Simulation summary

Compound & Space group & Functional & Result \\
\hline
ScFeCoSi2 & I-4m2 & r²SCAN & EFG tensor eigenvalue Vzz for Co 0.39 ×10²¹ V/m²; quadrupole asymmetry parameter for cobalt 0.00; magnitude of e²qQ/h at the Co site 3.95 MHz; highest zero-field quadrupole resonance frequency of the Co nuclei 0.847 MHz; EFG tensor eigenvalue Vzz for Si 1.73 ×10²¹ V/m²; quadrupole asymmetry parameter for silicon 0.59 \\
Sc₂W₄Si₅ & No. 72 & r²SCAN & interband part of Im ε(ω) at a photon energy of 0.5 eV 36; interband part of Im ε(ω) at a photon energy of 0.75 eV 26; interband part of Im ε(ω) at a photon energy of 1 eV 26; interband part of Im ε(ω) at a photon energy of 1.25 eV 22; interband part of Im ε(ω) at a photon energy of 1.5 eV 23; interband part of Im ε(ω) at a photon energy of 2 eV 22 \\
Zr2IrPt & Amm2 & r²SCAN & heat of formation -1.08 eV/atom \\
CuAs₂Cl & No. 160 & r2SCAN+rVV10 & Cu 3d electron count per atom (filled states) 9.7; occupied Cu 3d band center relative to the valence band maximum -1.50 eV; As 4s electron count per atom (filled states) 1.8; occupied As 4s band center relative to the valence band maximum -10.56 eV; As 4p electron count per atom (filled states) 3.2; Cl 3p electron count per atom (filled states) 5.6 \\
MgAl(HPO₄)(PO₄)·2H₂O & No. 4 & r²SCAN & magnitude of e²qQ/h at the Al site 2.93 MHz; highest zero-field quadrupole resonance frequency of the Al nuclei 0.794 MHz \\
Sc₃Zn₂In & No. 123 & r²SCAN & net spin moment 0.00 μB per atom \\
RbHIF₇ & No. 2 & r2SCAN shifted to the HSE06 gap + spin-orbit coupling & direct absorption onset at α = 1 μm⁻¹ 6.14 eV; calculated offset of the absorption onset above the band gap 0.03 eV; direct absorption onset at α = 10 μm⁻¹ 6.14 eV; α_dir(589 nm) 0.00 per μm; η_max of an ideal 0.5 μm thick solar cell (direct transitions only) 0.0 % \\
ZnRuTeO₆ & No. 102 & r²SCAN & shortest Te–O distance 1.94 Å; shortest Ru–O distance 1.97 Å; shortest Zn–O distance 2.03 Å \\
V₅Cr₅P₆ & No. 38 & r²SCAN & plasma frequency 2.70 eV; Fermi velocity vF (rms) 2.36 ×10⁵ m/s; interconnect figure of merit ρλ 17.5 ×10⁻¹⁶ Ω m²; minimum plasma frequency 2.17 eV; plasma frequency along the direction where it is highest 3.41 eV; ρ0λ along the best axis 11.1 ×10⁻¹⁶ Ω m² \\
Y₃Ga₄Ge₂ & No. 12 & r²SCAN & C_abs/V of a small sphere in water (400–700 nm) 13 μm²/μm³; C_abs/V of a small sphere in water (700–1350 nm) 4.3 μm²/μm³ \\
Sc6P5S & C2/m & r²SCAN & EFG tensor eigenvalue Vzz for S 0.05 ×10²¹ V/m²; quadrupole asymmetry parameter for sulfur 0.04; magnitude of e²qQ/h at the S site 0.088 MHz; highest zero-field quadrupole resonance frequency of the S nuclei 0.044 MHz \\
LaMg4Zn2 & Cmmm & r²SCAN & La 5d electron count per atom (filled states) 2.9; band center ε_5d − EF of occupied La states -1.35 eV; La 4f electron count per atom (filled states) 0.1; band center ε_4f − EF of occupied La states -1.01 eV; Zn 3d electron count per atom (filled states) 10; band center ε_3d − EF of occupied Zn states -7.22 eV \\
ordered Hf₀.₅Ti₀.₅SiAs & No. 99 & r²SCAN & modulus of rigidity 93.4 GPa; elastic modulus (E) 227 GPa; ν 0.21; D_calc 7.17 g cm⁻³; bulk modulus of elasticity 132 GPa; universal anisotropy index A^U 0.25 \\
C₇H₁₆NPSi & No. 11 & r2SCAN+rVV10 & modulus of rigidity 5.0 GPa; elastic modulus (E) 12.4 GPa; ν 0.24; D_calc 1.13 g cm⁻³; bulk modulus of elasticity 8.0 GPa; universal anisotropy index A^U 0.99 \\
C₁₃H₁₃N₃OS & No. 4 & r2SCAN+rVV10 & cell volume per atom 9.2 A^3/atom \\
V₂RuIr & No. 63 & r²SCAN & V spin moment magnitude (with SOC) 0.72 μ_B \\
K₂CrU₂Se₆ & No. 12 & r2SCAN+rVV10 & magnitude of e²qQ/h at the Cr site 3.46 MHz; highest zero-field quadrupole resonance frequency of the Cr nuclei 1.76 MHz \\
Y₄IrAl & No. 216 & r²SCAN & stiffness coefficient c11 119 GPa; stiffness coefficient c12 44.7 GPa; stiffness coefficient c44 28.0 GPa \\
C10H15NO3 & P21 & r2SCAN+rVV10 & valence-band separation Ev1 − Ev2 0.00 eV \\
Mg₃Ag₂Al₇ & No. 166 & r²SCAN & bare conduction-electron plasma energy Ep 6.05 eV; lowest principal unscreened plasma frequency 3.86 eV; lowest plasmon energy 13.34 eV; plasmonic FOM (−Re ε/Im ε) at 633 nm 0.75; solar absorptance αs (opaque) 22 %; VLT (10 nm film) 11 % \\
Sr₃AuGa₃Ge₂ & No. 189 & r²SCAN & average Bader volume of Sr 18.8 Å^3; average Bader volume of Au 28.6 Å^3; average Bader volume of Ga 21.9 Å^3; average Bader volume of Ge 30.6 Å^3 \\
TbWB₄ & No. 55 & r²SCAN & average QTAIM charge of Tb 1.65 e; average QTAIM charge of W 0.81 e; average QTAIM charge of B -0.61 e \\
PtGeS₄ & No. 10 & r2SCAN+rVV10 & modulus of rigidity 31.2 GPa; elastic modulus (E) 76.3 GPa; ν 0.22; D_calc 5.63 g cm⁻³; bulk modulus of elasticity 27.8 GPa; universal anisotropy index A^U 6.9 \\
PrCrTeO₆ & No. 163 & r2SCAN+U & hole effective mass in the ab plane 6.1 m0; hole eff. mass (c direction) 13 m0 \\